[optB88-vdW//rev-vdW-DF2] TaI5 adsorbed on Al-terminated Al3Ta(110) precovered with 17.2 H per nm², 1.4 nm² cell (remark: the same calculation in rev-vdW-DF2 missed its lab check on clean surfaces; the surface itself rearranges; it may split as it lands; the search may have missed a lower arrangement of the layer; may include a further rebuilding of the surface): Ead (negative = bound) = -2.03 eV
[RPBE//rev-vdW-DF2] SiHCl3 adsorbed on Co/Si-terminated CoSi(100) precovered with 20.5 Co per nm², 1.17 nm² cell (remark: the same calculation in rev-vdW-DF2 missed its lab check on clean surfaces; it may split as it lands): Ead (negative = bound) = 0.35 eV
[RPBE//rev-vdW-DF2] AlH(CH3)2* on Al-terminated Ni2Al3(10-11) (remark: the same calculation in rev-vdW-DF2 missed its lab check): Ead (negative = bound) = -1.33 eV, formation energy w.r.t. Al(s) + CH4(g) + H2(g) = 0.48 eV
[optB88-vdW//rev-vdW-DF2] atomic fluorine adsorbed on rhodium (111) with zinc preadsorbed at 11.9 atoms/nm², 1.01 nm² cell (remark: the same calculation in rev-vdW-DF2 missed its lab check on clean surfaces; the surface itself rearranges; the layer rearranges into a higher form than its reference, and a lower one may exist): Ead (negative = bound) = -4.70 eV, shift in adsorption energy vs. the clean surface (positive if weaker) = -0.96 eV
[RPBE//rev-vdW-DF2] CH3C(CH3)NH* on Al-terminated NiAl(100) (remark: the same calculation in rev-vdW-DF2 missed its lab check): Ead (negative = bound) = -1.44 eV, formation energy referenced to gas-phase CH4, NH3 and H2 = 2.04 eV
[rev-vdW-DF2] C2H6 adsorption complex on clean Al(111), coverage 0.91 per nm², intact (remark: the same calculation in r2SCAN+rVV10 missed its lab check): energy of adsorption, negative when adsorption is favorable = -0.19 eV
[RPBE-D3//r2SCAN+rVV10] PH3 adsorbed on bare amorphous Al2O3, coverage 0.90 per nm², intact (remark: not checked against measurements; one small patch, and a learned potential made the glass): energy of adsorption, negative when adsorption is favorable = -0.76 eV
[r2SCAN+rVV10] SiH3(NMe2) adsorbed on Si(100)-(2×1), with one Br on each dimer atom, coverage 0.85 per nm², intact (remark: not checked against measurements): energy of adsorption, negative when adsorption is favorable = -0.38 eV
[RPBE//rev-vdW-DF2] atomic I adsorbed on Si-terminated tetragonal MoSi2(112) precovered with 5.6 I per nm², 1.24 nm² cell (remark: the same calculation in rev-vdW-DF2 missed its lab check on clean surfaces; the surface itself rearranges; the layer rearranges into a higher form than its reference, and a lower one may exist): Ead (negative = bound) = -0.69 eV, shift in adsorption energy vs. the clean surface (positive if weaker) = 1.63 eV
[rev-vdW-DF2] HI on Mo(110) in the presence of preadsorbed EtCp (2.3 ligands/nm²), 1.75 nm² cell (remark: this method missed its lab check on clean surfaces; an adsorbed state may be short-lived; only a state on top of the layer, and a chemisorbed one may have been missed): Ead (negative = bound) = -0.30 eV
[HSE06-D3//r2SCAN+rVV10] SiH(NMe2)3 adsorbed on bare β-Si3N4(0001), coverage 0.67 per nm², intact (remark: not checked against measurements; the surface is metastable, as it has a lower form; at best metastable, as a reacted form is lower in r2SCAN+rVV10): energy of adsorption, negative when adsorption is favorable = -3.64 eV
[r2SCAN+rVV10] Ti(NMe2)4 adsorbed on hydroxylated rutile SnO2(110), with 4.7 terminal OH and 4.7 bridging OH per nm², coverage 0.78 per nm², intact (remark: not checked against measurements; the gap nearly closes, so it's sensitive to the cell and method; depends on the slab's thickness; at best metastable, as a reacted form is lower in r2SCAN+rVV10): energy of adsorption, negative when adsorption is favorable = -0.90 eV
[r2SCAN+rVV10//rev-vdW-DF2] Al(CH3CH(CH2)CH3)2(iPr-amd) adsorbed on Al/Cu-terminated η2-CuAl(001) (axes b < c < a), iPr-amd: N,N'-diisopropylacetamidinate (remark: the same calculation in rev-vdW-DF2 missed its lab check; some starts fell apart, so it may be short-lived): Ead (negative = bound) = -1.44 eV, ΔE_form (ref. Al(s), CH4(g), NH3(g), H2(g)) = 10.58 eV
[HSE06-D3//r2SCAN+rVV10] MoO2Cl2 on GaN(0001) with Cl:top-Ga = 3:4, coverage 0.95 per nm², intact (remark: not checked against measurements; distant slab atoms move, so it may depend on the cell's size; the slab has an unscreened polarization field): energy of adsorption, negative when adsorption is favorable = -0.85 eV
[r2SCAN+rVV10//rev-vdW-DF2] SiH2I2 adsorbed on Si-terminated Mo3Si(110) precovered with 8.9 Cl per nm², 1.35 nm² cell (remark: the same calculation in rev-vdW-DF2 missed its lab check on clean surfaces; it may split as it lands): Ead (negative = bound) = -0.42 eV
[HSE06-D3//r2SCAN+rVV10] HNMe2 adsorbed on bare amorphous HfO2, coverage 0.84 per nm², intact (remark: not checked against measurements; one small patch, and a learned potential made the glass): energy of adsorption, negative when adsorption is favorable = -2.03 eV
[optB88-vdW//rev-vdW-DF2] TiI4 adsorbed on Al-terminated γ-TiAl(110) precovered with 17.5 Al per nm², 1.37 nm² cell (remark: the same calculation in rev-vdW-DF2 missed its lab check on clean surfaces; an adsorbed state may be short-lived; it may split as it lands): Ead (negative = bound) = -2.03 eV
[r2SCAN+rVV10] EtOH adsorbed on α-cristobalite SiO2(101) with 4.9 NH2 per nm², coverage 0.61 per nm², intact (remark: not checked against measurements; the surface is metastable, as it has a lower form): energy of adsorption, negative when adsorption is favorable = -0.67 eV
[r2SCAN+rVV10//rev-vdW-DF2] SiH2I2 adsorbed on Si-terminated NiSi2(111) precovered with 7.8 CO per nm², 1.15 nm² cell (remark: the same calculation in rev-vdW-DF2 missed its lab check on clean surfaces; the surface itself rearranges; the layer rearranges into a lower form than its reference; the layer has a lower arrangement that the search missed; the layer is metastable): Ead (negative = bound) = -0.51 eV, shift in adsorption energy vs. the clean surface (positive if weaker) = 0.03 eV
[HSE06-D3//r2SCAN+rVV10] HBr adsorbed on fluorinated anatase TiO2(001) with 4.7 terminal F per nm², coverage 0.78 per nm², intact (remark: not checked against measurements; the real surface's reconstruction is left out): energy of adsorption, negative when adsorption is favorable = -0.30 eV
[rev-vdW-DF2] adsorbed SiCl3I on Ni–Si-terminated NiSi(010) (lattice constants ordered b < a < c) (remark: this method missed its lab check): Ead (negative = bound) = -0.62 eV, formation energy with HCl(g), SiH4(g), HI(g) and H2(g) as reference species = -3.62 eV
[rev-vdW-DF2] BH2OC(CH3)(CHC(CH3)(O)) surface species on Ir(100) (remark: this method missed its lab check; a bond is so stretched that an adsorbate may be little more than its pieces; a lower, chelated state may have been missed; some starts fell apart, so it may be short-lived): Ead (negative = bound) = -2.33 eV, formation energy with BH3(g), H2O(g), CH4(g) and H2(g) as reference species = 1.23 eV
[r2SCAN+rVV10//rev-vdW-DF2] atomic F adsorbed on Si-terminated IrSi(011) (axes b < a < c) precovered with 15.3 Si per nm², 1.57 nm² cell (remark: the same calculation in rev-vdW-DF2 missed its lab check on clean surfaces; the surface itself rearranges; the layer is metastable): Ead (negative = bound) = -5.64 eV, shift in adsorption energy vs. the clean surface (positive if weaker) = -0.15 eV
[HSE06-D3//r2SCAN+rVV10] MeOH adsorbed on bare NiO(100), coverage 0.73 per nm², intact (remark: not checked against measurements; no Hubbard U): energy of adsorption, negative when adsorption is favorable = -0.73 eV